First-principles data

r2SCAN+U predicts that Fe4Ti2O9 in Cc, No. 9 has a net magnetic moment μ of 0.00 μB per atom.
r2SCAN+DMFT at 600 K with a fixed double counting gives Fe5Ga3 in Cmmm, No. 65 a resistivity change with the assumed scattering rate scaled by 0.1 of 4 %, a paramagnetic PF (DMFT, 600 K) of 0.0 μW/(cm K²) and an electron thermal conductivity at 600 K from dynamical mean-field theory of 9.9 W/mK.
vdW-DF3-opt2 gives 1T-SiTe2 in P-3m1 a cell volume per atom of 27.3 A^3/atom.
AMSET (on r2SCAN's bands) gives cubic Ca3N2 an electron mobility in the photodiode of 256.0 cm2/V·s and a hole drift mobility in the photodiode of 3.8 cm2/V·s.
DFT-r2SCAN gives the (110) surface of MgZrNb2O8 in P2 a specific surface energy of 1.37 J m⁻².
anisotropic Eliashberg theory in PBEsol gives Ti6O in P-31c, No. 163 a superconducting transition temperature from anisotropic Eliashberg theory of 1.0 K.
DFT-r2SCAN gives DyRh2Si2 in P4/nmm, No. 129 a cell volume per atom of 16.3 A^3/atom.
r2SCAN+D4 gives the (0001) surface plane of AlAsO3 in R-3, No. 148 a specific surface energy of 0.12 J m⁻².